B2 CoTi in Pm-3m, (110) surface, 6.3 Å film by r2SCAN meta-GGA (remark: doubtful) => electron work function 4.2 eV